r2SCAN predicts that Co4Ag4Cu3Ru (space group Cm, No. 8) has a volume per atom of 13.7 Å³/atom.
SCAN+rVV10 predicts that a (100)-oriented HfTaSi surface (space group P4/nmm, No. 129) (11.3 Å film) has a theoretical band gap E_g of 0.00 eV.
PBEsol gives a (001)-oriented Ni3Cu4 surface (space group C2/m, No. 12) (5.2 Å film) a specific surface energy of 2.25 J/m2.
r2SCAN predicts that TiV3In2 (space group Amm2, No. 38) has a DOS near E_F (about ±0.4 eV) of 1.025 states/eV per atom, an arithmetic mean of the Voigt and Reuss shear moduli of 74.08 GPa, a VRH Young's modulus of 187.7 GPa, an energy relative to the composition-weighted average of V2In and Ti2In in their I4/mmm forms of 53.84 meV atom⁻¹, a Poisson's ratio ν_H in the Hill approximation of 0.267 and an aggregate compressional wave velocity V_P of 5.674 km s⁻¹.
MACE-MPA-0+D3(BJ) (machine-learned potential) gives Ir4Sb4Te3S (space group R3) a polycrystalline shear wave velocity of 2.685 km s⁻¹ and a θ_D from the mean sound velocity of 321.9 K.
r2SCAN gives B4Si4Ge4AsP3 (space group P-4) a formation enthalpy of -0.08 eV/atom.
r²SCAN+SOC predicts that Sr2Pt4Zn3Al (space group P-4m2) has a DOS near E_F (about ±0.4 eV) of 0.328 states/eV per atom.
HSE06 predicts that a neutral strontium interstitial (Sr_i) in SrCu (space group Pnma, No. 62) (32-atom cell, Sr-rich) (remark: doubtful: it includes the strain energy of another functional's geometry) has a formation enthalpy of 2.39 eV.
vdW-DF3-opt1 predicts that a (010)-oriented CaPb2Te3 surface (space group Immm, No. 71) (16.0 Å film) has an E_vac − E_VBM of 4.73 eV.
optPBE-vdW predicts that nickel on the aluminum site (Ni_Al) in Fe2CoAl4 (space group I4/mmm, No. 139) (1 in 16) (remark: doubtful: the average over energy may be far from the value at the Fermi level itself, and can even change the other way) has a DOS near E_F (about ±0.4 eV) of 0.910 states/eV per atom.
PBEsol predicts that As substituting for N (site 4 of 4) in Ga3AlN4 (space group R3m) (1 in 16) has a ΔE_sub of 4.60 eV.
r2SCAN predicts that the (001) surface of LaCoGe2 (space group Cmcm) (12.6 Å film) has a work function of 3.82 eV.
r²SCAN+SOC predicts that a (110)-oriented Ti4IrRh surface (space group P4/mmm, No. 123) (8.6 Å film) has a work function of 4.20 eV.
MACE-MPA-0 (machine-learned potential) gives MgBeZn2Te4 (space group P3m1, No. 156) a formation enthalpy of -0.52 eV/atom.
vdW-DF2 predicts that a (001)-oriented Ag2Cu3Al2 surface (space group C2/m, No. 12) (6.9 Å film) has a work function of 4.61 eV.
PET-OMat-S (machine-learned potential) predicts that thallium on the gallium site (Tl_Ga) in InGaAs2 (space group R-3m, No. 166) (1 in 7) has a ΔE_sub of 0.42 eV.